Calculated properties

formula, case, functional, remark, net Mo loading per cycle at T = 400 °C [atoms/nm²], net Si loading per cycle at T = 400 °C [atoms/nm²]
"thermal ALD of MoSi2 on Si-terminated hexagonal MoSi2(10-11) from Mo(N(CH3)2)4, then SiH3N(CH3)2", "doses: 10 Pa for 2 s then 100 Pa for 10 s, with 5 s purges", a mean-field microkinetic model on RPBE//rev-vdW-DF2 (worse than guessing on published processes), "this model missed its lab check; growth from the precursor alone may be false; the model has no sink for the precursor's carbon, so any that stays limits growth; saturation is unsure, as dense layers rebuild the surface; no growth of MoSi2; that may be false, as this functional puts deposition too far uphill", 0.00, 0.00